- orthorhombic ZnSiN2 (Pna2_1): WC effective mass of electrons 0.33 m0
- cytosine monohydrate (C4H7N3O2) (P21/c): rVV10 (remark: doubtful) effective mass of electrons 7.71 m0
- pseudobrookite MgTi2O5, (010)-plane biaxial strain: +1.6%, cell clamped out of plane: PBEsol (remark: doubtful) effective mass of electrons 1.71 m0
- NaB6C (Amm2), under biaxial strain of +3% in the (001) plane: PBEsol effective mass of electrons 0.35 m0
- Cu2MoO4 (Fd-3m): r2SCAN effective mass of electrons 1.24 m0
- ordered H3In0.5Ga0.5NF3 (Cm), under biaxial strain of +2% in the (001) plane: r2SCAN effective mass of electrons 0.55 m0
- Nb2Rh2InSb (I-42d): PBEsol (remark: doubtful: the gap is so narrow that the bands may be inverted) effective mass of electrons 0.20 m0
- C16H12N8O2 (P-1): SOGGA (remark: doubtful) effective mass of electrons 4.98 m0
- ordered In0.25Ga0.5Al0.25As (I-4): TASK effective mass of electrons 0.10 m0
- KCrTeO6 (P312), pressure: 5 GPa: mTASK (remark: doubtful) effective mass of electrons 4.23 m0
- VTiTaO6 (P42nm): r2SCAN effective mass of electrons 1.98 m0
- PSF3 (Pmn2_1), pressure: 8 GPa: HSE06+D3 effective mass of electrons 0.63 m0
- NiAs-type BaO, (10-10)-plane biaxial strain: -3%, cell clamped out of plane: HLE16 effective mass of electrons 0.67 m0 [experimental value: unstrained BaO (phase not stated): electron mass = 0.86 m_e (500 to 700 K, polaron, Hall mobility)]
- C4H6I2N2Zn (Cmcm): rVV10 effective mass of electrons 0.81 m0
- Li2MgBeN2 (R3m): PBEsol effective mass of electrons 0.38 m0
- Sn2BeCd3Se6 (P3m1): r2SCAN (remark: doubtful: the gap is so narrow that the bands may be inverted) effective mass of electrons 0.69 m0
- C3H9ClSi (P2_1/m), pressure: 2 GPa: r2SCAN+D3(BJ) effective mass of electrons 1.08 m0
- α-Zn3P2 (P42/nmc), at 20 GPa: r2SCAN effective mass of electrons 0.28 m0
- Mg2Hg3ZnS6 (P3m1): r2SCAN effective mass of electrons 0.14 m0
- C2P2O6S2 (C2/c), pressure: 6 GPa: mBEEF effective mass of electrons 1.24 m0
- ordered Cs0.5K0.5CaP (P4mm): r2SCAN effective mass of electrons 0.32 m0
- C4H4S2 (P2_1): mTASK (remark: doubtful) effective mass of electrons 7.87 m0
- C20H10N2 (P-1), at 3 GPa: HSE06+D3(BJ) effective mass of electrons 2.14 m0
- C13H6F3I2N (P212121), at 6 GPa: rVV10 (remark: doubtful: the cell isn't fully relaxed) effective mass of electrons 3.13 m0